According to r2SCAN+rVV10//rev-vdW-DF2, CF3CCHC(CF3)O adsorbed on Al-terminated θ-CuAl2(001) (remark: the same calculation in rev-vdW-DF2 missed its lab check; the surface itself rearranges; some starts fell apart, so it may be short-lived) has a ΔE$_{form}$ (ref. H$_2$O(g), CH$_4$(g), HF(g), H$_2$(g)) of 7.72 eV.
According to r2SCAN on r2SCAN+rVV10 geometries, reacted H2S (split into SH (on Mo) and H (on Mo)) on Mo(110)-(2×1)-O (θ = 1/2, 3-fold hollow sites) (θ = 0.89 nm⁻²) (remark: other products may be lower) has a work function after adsorption of 5.00 eV.
At the DFT (PBEsol) level, an adsorbed Ni monomer on Si(100)-(2×1) with one H at each end of every surface dimer (any adsorbate–surface reaction included) (remark: the same calculation in r2SCAN+rVV10 missed its lab check; an atom lies within the surface; it reacts with the surface, and a lower structure may well be missing) shows an adatom adsorption energy vs. free atom, sign chosen so that positive means bound of 5.08 eV.
At the DFT (r2SCAN) level, the H$_{\mathrm{i}}$ defect in molybdenum phosphide (MoP) (space group No. 187) (ground-state configuration, H adjacent to 3 Mo) shows a Bader charge on H of -0.34 e and a QTAIM atomic basin volume of H of 3.6 Å³.